1. Ta₆W₅Al [#12]: r²SCAN lattice parameter a 7.892 angstrom, cell length b 13.74 angstrom, lattice parameter c 4.550 angstrom
2. A15 Mo₃Ge, gold-for-molybdenum substitution (AuMo), substitution level 1/24: r²SCAN lattice parameter a 4.948 angstrom, doped-site bond distance d_avg, averaged over the 14 nearest neighbours 2.906 angstrom, atomic volume change ΔΩ/Ω0 0.814 %
3. ZrNb2Al [P4/mmm], In substituting for Al, 1 in 8: r²SCAN lattice parameter a 4.035 angstrom, lattice parameter c 4.613 angstrom, doped-site bond distance d_avg, averaged over the 12 nearest neighbours 3.037 angstrom, atomic volume change ΔΩ/Ω0 0.815 %
4. In₂Si₂O₇ (indium pyrosilicate) [#12], platinum-for-indium substitution (PtIn), substitution level 1/6: HSE lattice parameter a 6.679 angstrom, cell length b 8.611 angstrom, lattice parameter c 4.695 angstrom, doped-site bond distance d_avg, averaged over the 6 nearest neighbours 2.142 angstrom, atomic volume change ΔΩ/Ω0 -0.437 %
5. Cd₃ZnSSe₃ [#38], aluminum-for-zinc substitution (AlZn), substitution level 1/4: r²SCAN lattice parameter a 4.214 angstrom, cell length b 8.453 angstrom, lattice parameter c 12.00 angstrom, doped-site bond distance d_avg, averaged over the 4 nearest neighbours 2.440 angstrom, atomic volume change ΔΩ/Ω0 1.316 %
6. body-centered cubic molybdenum, substitutional sodium atom (NaMo), substitution level 1/32: r²SCAN lattice parameter a 3.153 angstrom, doped-site bond distance d_avg, averaged over the 8 nearest neighbours 2.789 angstrom, atomic volume change ΔΩ/Ω0 0.207 %
7. Ti₅WZn₂ [#139]: r²SCAN lattice parameter a 4.495 angstrom, lattice parameter c 12.64 angstrom, ρ 7.201 g/cm^3, nearest-neighbor distance averaged over all atoms 2.744 angstrom, min. internuclear distance 2.742 angstrom
8. Pb₃CdSSe₃, atomically thin sheet: HSE lattice parameter a 4.203 angstrom, cell length b 8.437 angstrom, z_max − z_min of the atomic positions 3.238 angstrom
9. C15 TiCo₂, germanium-for-titanium substitution (GeTi), Ge doping level: 25%: r²SCAN lattice parameter a 6.559 angstrom, doped-site bond distance d_avg, averaged over the 16 nearest neighbours 2.743 angstrom, atomic volume change ΔΩ/Ω0 -0.874 %
10. TiNi₃Ge₂ [#194], tin-for-germanium substitution (SnGe), substitution level 1/12: r²SCAN lattice parameter a 4.023 angstrom, lattice parameter c 10.92 angstrom, doped-site bond distance d_avg, averaged over the 10 nearest neighbours 2.664 angstrom, atomic volume change ΔΩ/Ω0 1.556 %
11. LaAg₈Cu₄ [#12], platinum-for-silver substitution (PtAg) (14-fold site), substitution level 1/16: r²SCAN lattice parameter a 10.52 angstrom, cell length b 9.185 angstrom, lattice parameter c 5.210 angstrom, doped-site bond distance d_avg, averaged over the 14 nearest neighbours 2.963 angstrom, atomic volume change ΔΩ/Ω0 -0.572 %
12. WSi [#129], bismuth-for-silicon substitution (BiSi), substitution level 1/16: r²SCAN lattice parameter a 3.201 angstrom, lattice parameter c 5.623 angstrom, doped-site bond distance d_avg, averaged over the 14 nearest neighbours 2.890 angstrom, atomic volume change ΔΩ/Ω0 2.921 %